crystal & case & functional & remark & result \\
\hline
zincblende zinc(II) sulfide & $\mathrm{Cl_{S}}$-$\mathrm{Ag_{Zn}}$ pair, charge 0, atom: Cl with 3 Zn at 2.47 Å and 1 Ag at 2.83 Å, part of the defect & r²SCAN & - & Bader charge of Cl (ground state) -0.64 e \\
an extra Cl atom in amorphous W4N & in one cell, at the most stable site, with nearby atoms W 2.41, W 2.44, W 2.46, W 2.54, N 2.76, W 2.91, W 2.94 Å away & r²SCAN & a most stable site has a host atom moved to another place, and a lower one may have been missed; a learned potential made the glass & Bader charge of Cl -0.77 e; rough partial volume of Cl 14.2 Å³; largest displacement of a host atom (one of N) 2.85 Å \\